Simulation summary

crystal  functional  film–substrate separation [Å]
Ru(0001) on Si3N4(10−10) (α-silicon nitride structure)  r2SCAN+rVV10  1.89
polar orthorhombic hafnia-type HfO2(110) with a Zn(0001) overlayer  r2SCAN+rVV10  2.33
RuAl(110) on IrO2(110) (rutile structure)  r2SCAN+rVV10  1.31
Co(0001) on In2O3(01−12) (corundum structure)  r2SCAN+rVV10  1.43
Li2CO3(001) with a Pd(111) overlayer  r2SCAN+rVV10  2.60
YF3(111) with a RuAl(110) overlayer  r2SCAN+rVV10  1.93
baddeleyite-type HfO2(001) with an Ag(001) overlayer  r2SCAN+rVV10  2.03
Pd(001) on KCl(001) (rock salt structure)  r2SCAN+rVV10  2.64
Ta2O5(110) with a Re(0001) overlayer  r2SCAN+rVV10  1.94
LiCl(001) with a Pt(001) overlayer  r2SCAN+rVV10  2.62
Pt(001) on BeAl2O4(100) (olivine structure)  r2SCAN+rVV10  1.76
corundum-type Al2O3(01−12) with an Ir(001) overlayer  r2SCAN+rVV10  2.05